* wurtzite MgSe [P63mc], at 6 GPa: PBE volume 24.6 Å³/atom
* lithium iodide [Fm-3m, no. 225]: PBEsol bulk modulus 23 GPa [lab value: bulk modulus = 17 GPa (298 K)]
* alpha-lithium aluminate, +1.6% equibiaxial strain in (11-20): PBE electron effective mass 0.50 m_e
* Al3 As2 Sb1 [I-4m2, no. 119]: LDA volume 24.3 Å³/atom